Computed values

Within ωB97M-V/SMD//B3LYP-D4, Si–N bond rupture upon H3PO4 attack on the silicon nitride model compound Si(NH2)3-N(SiH3)2 in aqueous media (extra explicit waters: 3, etchant: 1 M, mechanism: associative) (remark: this method missed its lab check) is found to have a Gibbs energy of the product complex relative to the separated reactants (25 °C) of -100.7 kJ/mol.